hexagonal tantalum disilicide (TaSi₂) in No. 180, substitutional manganese impurity at the tantalum site (Mn_Ta) by RPBE on r2SCAN geometries → Mn magnetic moment 1.68 μ_B
cubic copper (Cu) in No. 225, Mn substituting for Cu at the (111) coherent twin boundary by DFT-r2SCAN → magnetic moment of the manganese atom on the lattice site closest to the fault 3.88 μ_B, magnetic moment of the manganese atom at a site remote from the fault plane 3.86 μ_B